First-principles data

Task: estimate the PBE result for LaAs (P63/mmc) (started as wurtzite).
Answer: ΔH_f -1.35 eV per atom
As measured, LaAs (NaCl structure, Fm-3m) has a formation enthalpy of -73 kcal/mol.

Task: estimate the AM05 result for ordered Ni2Ge0.75Si0.25 (Pmm2, no. 25) (remark: doubtful: it includes the strain energy of another functional's geometry).
Answer: ΔH_f -0.40 eV per atom

Task: estimate the PET-OMat-S (machine-learned potential) result for Co2CuIn (P3m1).
Answer: ΔH_f 0.38 eV per atom

Q: What does LDA give for SrZrO3 (Pnma, no. 62) (remark: doubtful: it includes the strain energy of another functional's geometry)?
A: The ΔH_f is -3.68 eV per atom.
In the lab, it shows a formation enthalpy of -1767.3 kJ/mol, or -3.6634 eV/atom (298 K).

Q: What does LDA give for GaInBN3 (Cmcm, no. 63) (remark: doubtful: it includes the strain energy of another functional's geometry)?
A: The ΔH_f is -0.21 eV per atom.

Q: What does optB88-vdW give for pilsenite (Bi4Te3)?
A: The ΔH_f is -0.19 eV per atom.

Q: What does PBEsol give for Sc2Al2C2Si (R3m, no. 160)?
A: The ΔH_f is 0.12 eV per atom.

Task: estimate the vdW-DF2 result for antifluorite Mg2Sn.
Answer: ΔH_f -0.15 eV per atom
Experimentally, it has a formation enthalpy of -74 kJ/mol (fluorite type, from Mg and grey Sn).

Q: What does PBEsol give for MoGa7 (Fm-3m, no. 225)?
A: The ΔH_f is 0.05 eV per atom.

Q: What does LDA give for AlB12C2 (R-3m, no. 166) (remark: doubtful: it includes the strain energy of another functional's geometry)?
A: The ΔH_f is -0.04 eV per atom.

Q: What does r²SCAN give for Li2MgSb (P63/mmc, no. 194)?
A: The ΔH_f is -0.40 eV per atom.

Task: estimate the PET-OMat-S (machine-learned potential) result for AgSe (F-43m).
Answer: ΔH_f 0.08 eV per atom

Task: estimate the MACE-MPA-0 (machine-learned potential) result for cubic Heusler Mn3Ge (Fm-3m, no. 225).
Answer: ΔH_f -0.09 eV per atom

Q: What does r²SCAN give for Pb3C2Ge (I-4m2, no. 119) (remark: doubtful: it includes the strain energy of another functional's geometry)?
A: The ΔH_f is 1.11 eV per atom.

Q: What does SevenNet-l3i5 (machine-learned potential) give for AgSnF6 (P-1, no. 2)?
A: The ΔH_f is -2.00 eV per atom.

Q: What does PBE give for PtAg2NiSi4 (Pm, no. 6)?
A: The ΔH_f is -0.13 eV per atom.

Task: estimate the r²SCAN result for W3SnSe6Te2 (P-6m2) (remark: doubtful: it includes the strain energy of another functional's geometry).
Answer: ΔH_f -0.27 eV per atom

Q: What does PBEsol give for IrNiGeSi (Pmn21, no. 31)?
A: The ΔH_f is -0.52 eV per atom.

Q: What does MACE-MPA-0 (machine-learned potential) give for BaZrS3 (P3m1, no. 156)?
A: The ΔH_f is -1.52 eV per atom.

Task: estimate the MACE-MPA-0 (machine-learned potential) result for KYTi2O6 (P4/mmm).
Answer: ΔH_f -3.12 eV per atom

Q: What does PBEsol give for In2GaP3 (P3m1, no. 156) (remark: doubtful: it includes the strain energy of another functional's geometry)?
A: The ΔH_f is -0.25 eV per atom.

Q: What does LDA give for cubic perovskite PbSnO3 (remark: doubtful: it includes the strain energy of another functional's geometry)?
A: The ΔH_f is -1.61 eV per atom.

Q: What does PET-OMat-S (machine-learned potential) give for TiCoNi2Si4 (Pm)?
A: The ΔH_f is -0.39 eV per atom.

Q: What does PBE give for an atomically thin sheet of SbVS4?
A: The ΔH_f is -0.48 eV per atom.

Task: estimate the PBE result for PbAl2O4 (Ama2, no. 40).
Answer: ΔH_f -2.51 eV per atom

Q: What does PBE give for ordered Cd0.25Hg0.25Zn0.5S (P3m1, no. 156)?
A: The ΔH_f is -0.59 eV per atom.

Task: estimate the PET-OMat-S (machine-learned potential) result for ordered Sn0.5Ge0.25Si0.25 (C2/m, no. 12).
Answer: ΔH_f 0.10 eV per atom

Task: estimate the LDA result for an atomically thin sheet of TaSnSe2S2 (remark: doubtful: it includes the strain energy of another functional's geometry).
Answer: ΔH_f -0.48 eV per atom

Q: What does PBE give for Al2ZnO4 spinel (Fd-3m)?
A: The ΔH_f is -2.63 eV per atom.
Experimentally, it has a formation enthalpy of -493.6 kcal/mol, or -3.058 eV/atom (gahnite, 298 K).

Task: estimate the SevenNet-0 (machine-learned potential) result for an atomically thin sheet of NiNbSe4 (remark: doubtful: it relaxed to a cell whose proportions differ from the given one's by over 8%).
Answer: ΔH_f -0.52 eV per atom

Task: estimate the PBEsol result for Sn3HfO8 (P2, no. 3).
Answer: ΔH_f -2.22 eV per atom

Q: What does PET-OMat-S (machine-learned potential) give for InBN2 (P3m1)?
A: The ΔH_f is 0.14 eV per atom.